Computed values

According to r²SCAN+rVV10, Ti(OiPr)4 adsorbed on a free monolayer of WS2 (0.72 intact molecules per nm²) has a substrate deformation energy E$_{def}$,sub of 0.00 eV, an adsorbate distortion energy of 0.07 eV, an interaction energy of adsorbate and substrate frozen in their adsorbed geometries of -1.03 eV and an E$_{ads}$,nl (nonlocal dispersion part of the adsorption energy) of -0.80 eV.

According to r²SCAN+rVV10, MeOH adsorbed on fluorinated bixbyite Y2O3(111), with 9.3 F per nm² (coverage 0.52 per nm², intact) (remark: one of several forms of this termination) has a substrate deformation energy E$_{def}$,sub of 0.10 eV, an adsorbate distortion energy of 0.03 eV, an interaction energy of adsorbate and substrate frozen in their adsorbed geometries of -1.09 eV, an E$_{ads}$,nl (nonlocal dispersion part of the adsorption energy) of -0.16 eV, a ΔZPE of adsorption of 0.06 eV and a highest harmonic wavenumber of the adsorbate of 3769 1/cm.

According to r²SCAN+rVV10, BuSH adsorbed on bare monoclinic ZrO2(-111) (coverage 0.75 per nm², intact) (remark: at best metastable, as a reacted form is lower in r2SCAN+rVV10) has a substrate deformation energy E$_{def}$,sub of 0.16 eV, an adsorbate distortion energy of 0.06 eV, an interaction energy of adsorbate and substrate frozen in their adsorbed geometries of -1.48 eV and an E$_{ads}$,nl (nonlocal dispersion part of the adsorption energy) of -0.44 eV.

At the r²SCAN+rVV10 level, CH$_4$ adsorbed on fluorinated hexagonal La$_2$O$_3$(0001) with 15.0 F per nm² (0.83 intact molecules per nm²) (remark: one of several forms of this termination; the surface is metastable, as it has a lower form) shows a substrate deformation energy E$_{def}$,sub of 0.02 eV, an adsorbate distortion energy of 0.01 eV, an interaction energy of adsorbate and substrate frozen in their adsorbed geometries of -0.26 eV, an E$_{ads}$,nl (nonlocal dispersion part of the adsorption energy) of -0.10 eV, a ΔZPE of adsorption of 0.04 eV and a highest harmonic wavenumber of the adsorbate of 3148 1/cm.

At the r²SCAN+rVV10 level, CHF3 adsorbed on θ-TaN(0001), with a full layer of NH in the places of the next N (coverage 1.12 per nm², intact) (remark: an idealized termination) shows a substrate deformation energy E$_{def}$,sub of 0.07 eV, an adsorbate distortion energy of 0.01 eV, an interaction energy of adsorbate and substrate frozen in their adsorbed geometries of -0.38 eV, an E$_{ads}$,nl (nonlocal dispersion part of the adsorption energy) of -0.18 eV, a ΔZPE of adsorption of 0.02 eV and a highest harmonic wavenumber of the adsorbate of 3103 1/cm.

According to r²SCAN+rVV10, COS/Si(111):H, with each top-layer Si bonded to a single H (0.87 intact molecules per nm²) has a substrate deformation energy E$_{def}$,sub of 0.00 eV, an adsorbate distortion energy of 0.00 eV, an interaction energy of adsorbate and substrate frozen in their adsorbed geometries of -0.16 eV, an E$_{ads}$,nl (nonlocal dispersion part of the adsorption energy) of -0.12 eV, a ΔZPE of adsorption of 0.01 eV and a highest harmonic wavenumber of the adsorbate of 2107 1/cm.

According to r²SCAN+rVV10, W(NtBu)2(NMe2)2 adsorbed on bare Ta(110) (0.81 intact molecules per nm²) (remark: at best metastable, as a reacted form is lower in r2SCAN+rVV10) has a substrate deformation energy E$_{def}$,sub of 1.28 eV, an adsorbate distortion energy of 7.27 eV, an interaction energy of adsorbate and substrate frozen in their adsorbed geometries of -13.68 eV and an E$_{ads}$,nl (nonlocal dispersion part of the adsorption energy) of -1.70 eV.

According to r²SCAN+rVV10, enol-Hacac/Nb(110) (clean surface) (0.81 intact molecules per nm²) (remark: at best metastable, as a reacted form is lower in r2SCAN+rVV10) has a substrate deformation energy E$_{def}$,sub of 0.36 eV, an adsorbate distortion energy of 4.32 eV, an interaction energy of adsorbate and substrate frozen in their adsorbed geometries of -8.20 eV and an E$_{ads}$,nl (nonlocal dispersion part of the adsorption energy) of -0.66 eV.

According to r²SCAN+rVV10, GaMe3 adsorbed on diamond(111), with one H on each top C atom (1.14 intact molecules per nm²) has a substrate deformation energy E$_{def}$,sub of 0.00 eV, an adsorbate distortion energy of 0.02 eV, an interaction energy of adsorbate and substrate frozen in their adsorbed geometries of -0.48 eV and an E$_{ads}$,nl (nonlocal dispersion part of the adsorption energy) of -0.33 eV.

According to r²SCAN+rVV10, HNMe2 adsorbed on Ge(110), with one H on each top Ge atom (0.74 intact molecules per nm²) has a substrate deformation energy E$_{def}$,sub of 0.02 eV, an adsorbate distortion energy of 0.00 eV, an interaction energy of adsorbate and substrate frozen in their adsorbed geometries of -0.34 eV and an E$_{ads}$,nl (nonlocal dispersion part of the adsorption energy) of -0.18 eV.

At the r²SCAN+rVV10 level, Si$_2$H$_6$ on GaN(0001) with the top Ga atoms 75% NH$_2$- and 25% NH$_3$-covered (0.95 intact molecules per nm²) (remark: the slab has an unscreened polarization field) shows a substrate deformation energy E$_{def}$,sub of 0.01 eV, an adsorbate distortion energy of 0.05 eV, an interaction energy of adsorbate and substrate frozen in their adsorbed geometries of -0.39 eV and an E$_{ads}$,nl (nonlocal dispersion part of the adsorption energy) of -0.22 eV.

According to r²SCAN+rVV10, Mo(CO)6 on substrate-free monolayer h-BN (undissociated, 0.74 molecules/nm²) has a substrate deformation energy E$_{def}$,sub of 0.00 eV, an adsorbate distortion energy of 0.01 eV, an interaction energy of adsorbate and substrate frozen in their adsorbed geometries of -0.39 eV and an E$_{ads}$,nl (nonlocal dispersion part of the adsorption energy) of -0.29 eV.

At the r²SCAN+rVV10 level, SiH2Cl2 adsorbed on bare β-Si3N4(10-10) (coverage 0.76 per nm², intact) (remark: at best metastable, as a reacted form is lower in r2SCAN+rVV10) shows a substrate deformation energy E$_{def}$,sub of 0.45 eV, an adsorbate distortion energy of 0.51 eV, an interaction energy of adsorbate and substrate frozen in their adsorbed geometries of -1.99 eV, an E$_{ads}$,nl (nonlocal dispersion part of the adsorption energy) of -0.28 eV, a ΔZPE of adsorption of 0.02 eV and a highest harmonic wavenumber of the adsorbate of 2349 1/cm.

According to r²SCAN+rVV10, NO on a-HfO$_2$ with 6.7 F per nm² (0.84 intact molecules per nm²) (remark: one small patch, and a learned potential made the glass; the surface is metastable, as it has a lower form) has a substrate deformation energy E$_{def}$,sub of 0.05 eV, an adsorbate distortion energy of 0.01 eV, an interaction energy of adsorbate and substrate frozen in their adsorbed geometries of -0.62 eV, an E$_{ads}$,nl (nonlocal dispersion part of the adsorption energy) of -0.11 eV, a ΔZPE of adsorption of 0.04 eV and a highest harmonic wavenumber of the adsorbate of 2002 1/cm.

According to r²SCAN+rVV10, BCl3 adsorbed on AlN(10-10), with one OH on each top Al and one H on each top N (coverage 1.08 per nm², intact) (remark: the surface is metastable, as it has a lower form; a bond of the surface opens) has a substrate deformation energy E$_{def}$,sub of 2.69 eV, an adsorbate distortion energy of 2.12 eV, an interaction energy of adsorbate and substrate frozen in their adsorbed geometries of -6.43 eV, an E$_{ads}$,nl (nonlocal dispersion part of the adsorption energy) of -0.35 eV, a ΔZPE of adsorption of 0.03 eV and a highest harmonic wavenumber of the adsorbate of 1219 1/cm.

At the r²SCAN+rVV10 level, BCl$_3$ on the clean rutile GeO$_2$(110) surface (0.93 intact molecules per nm²) (remark: at best metastable, as a reacted form is lower in r2SCAN+rVV10) shows a substrate deformation energy E$_{def}$,sub of 0.05 eV, an adsorbate distortion energy of 0.02 eV, an interaction energy of adsorbate and substrate frozen in their adsorbed geometries of -0.81 eV, an E$_{ads}$,nl (nonlocal dispersion part of the adsorption energy) of -0.39 eV, a ΔZPE of adsorption of 0.02 eV and a highest harmonic wavenumber of the adsorbate of 988 1/cm.

According to r²SCAN+rVV10, CH$_4$ adsorbed on hydroxylated α-Al$_2$O$_3$(1$\bar{1}$02), with 4.1 terminal OH and 4.1 bridging OH per nm² (0.82 intact molecules per nm²) has a substrate deformation energy E$_{def}$,sub of 0.00 eV, an adsorbate distortion energy of 0.00 eV, an interaction energy of adsorbate and substrate frozen in their adsorbed geometries of -0.22 eV, an E$_{ads}$,nl (nonlocal dispersion part of the adsorption energy) of -0.12 eV, a ΔZPE of adsorption of 0.04 eV and a highest harmonic wavenumber of the adsorbate of 3142 1/cm.

According to r²SCAN+rVV10, HBr adsorbed on Cu(100), with half a layer of Cl in fourfold hollows (c(2×2)) (coverage 0.99 per nm², intact) has a substrate deformation energy E$_{def}$,sub of 0.00 eV, an adsorbate distortion energy of 0.00 eV, an interaction energy of adsorbate and substrate frozen in their adsorbed geometries of -0.18 eV, an E$_{ads}$,nl (nonlocal dispersion part of the adsorption energy) of -0.11 eV, a ΔZPE of adsorption of 0.02 eV and a highest harmonic wavenumber of the adsorbate of 2560 1/cm.

At the r²SCAN+rVV10 level, Cp2Ru on the clean GaSb(110) surface (0.63 intact molecules per nm²) shows a substrate deformation energy E$_{def}$,sub of 0.05 eV, an adsorbate distortion energy of 0.02 eV, an interaction energy of adsorbate and substrate frozen in their adsorbed geometries of -0.74 eV and an E$_{ads}$,nl (nonlocal dispersion part of the adsorption energy) of -0.45 eV.

At the r²SCAN+rVV10 level, SiHCl$_3$ on rutile TiO$_2$(110) with a fluorinated surface of 5.2 terminal and 5.2 bridging F per nm² (0.87 intact molecules per nm²) (remark: the surface is metastable, as it has a lower form; at best metastable, as a reacted form is lower in r2SCAN+rVV10) shows a substrate deformation energy E$_{def}$,sub of 0.01 eV, an adsorbate distortion energy of 0.00 eV, an interaction energy of adsorbate and substrate frozen in their adsorbed geometries of -0.38 eV, an E$_{ads}$,nl (nonlocal dispersion part of the adsorption energy) of -0.28 eV, a ΔZPE of adsorption of 0.01 eV and a highest harmonic wavenumber of the adsorbate of 2301 1/cm.

At the r²SCAN+rVV10 level, N$_2$ on the pristine bixbyite In$_2$O$_3$ (111) surface (0.56 intact molecules per nm²) shows a substrate deformation energy E$_{def}$,sub of 0.00 eV, an adsorbate distortion energy of 0.00 eV, an interaction energy of adsorbate and substrate frozen in their adsorbed geometries of -0.24 eV, an E$_{ads}$,nl (nonlocal dispersion part of the adsorption energy) of -0.11 eV, a ΔZPE of adsorption of 0.02 eV and a highest harmonic wavenumber of the adsorbate of 2420 1/cm.

According to r²SCAN+rVV10, InMe3 adsorbed on hydroxylated tetragonal SrTiO3(001), SrO-ended, with 3.3 OH that bridge two Sr and 3.3 lattice OH per nm² (0.83 intact molecules per nm²) (remark: the real surface's reconstruction is left out; the surface is metastable, as it has a lower form; a bond of the surface opens) has a substrate deformation energy E$_{def}$,sub of 0.34 eV, an adsorbate distortion energy of 0.30 eV, an interaction energy of adsorbate and substrate frozen in their adsorbed geometries of -2.41 eV and an E$_{ads}$,nl (nonlocal dispersion part of the adsorption energy) of -0.51 eV.

At the r²SCAN+rVV10 level, Si(OEt)4 adsorbed on a free monolayer of MoS2, with one top S in 16 missing (0.72 intact molecules per nm²) shows a substrate deformation energy E$_{def}$,sub of 0.00 eV, an adsorbate distortion energy of 0.01 eV, an interaction energy of adsorbate and substrate frozen in their adsorbed geometries of -0.77 eV and an E$_{ads}$,nl (nonlocal dispersion part of the adsorption energy) of -0.59 eV.

According to r²SCAN+rVV10, O$_3$ adsorbed on α-quartz SiO$_2$(10$\bar{1}$0) with 7.6 vicinal silanols per nm² (0.76 intact molecules per nm²) has a substrate deformation energy E$_{def}$,sub of 0.01 eV, an adsorbate distortion energy of 0.00 eV, an interaction energy of adsorbate and substrate frozen in their adsorbed geometries of -0.32 eV, an E$_{ads}$,nl (nonlocal dispersion part of the adsorption energy) of -0.15 eV, a ΔZPE of adsorption of 0.03 eV and a highest harmonic wavenumber of the adsorbate of 1232 1/cm.